First-principles data

1. pristine platinum (111) substrate, surface Pt atom (bonded to 9 Pt, and to C of the adsorbate; 0.1 Å above the adsorbate-free surface's top heavy atom) beside intact adsorbed hexafluoroacetylacetone (enol), areal coverage of 0.94 per square nanometer: r2SCAN ΔSCF on r2SCAN+rVV10 geometries (remark: its lab check passed, but had no case like this) BE(Pt 4f7/2) relative to the Fermi edge with single-line experimental calibration 71.43 eV, Pt 4f7/2 binding energy shift relative to the substrate peak 0.37 eV, initial-state contribution to the Pt 4f7/2 core-level shift relative to the substrate peak -0.06 eV, screening component of the substrate-referenced platinum 4f7/2 binding-energy shift 0.43 eV